## BiSb3Se4Te2, nanosheet
HSE06@PBE results
electron affinity: 4.59 eV

## cubic LaH2
PET-OMAD-S (machine-learned potential) results
remark: without LO-TO splitting
top optical phonon: 788 cm⁻¹

## Au2ClBr (I41md, #109)
SevenNet-0+D3(BJ) (machine-learned potential) results
energy of formation: -0.21 eV per atom

## SnGe2SiO8 (Cmm2, #35)
PET-MAD-S 1.6 (machine-learned potential) results
bulk modulus: 243 GPa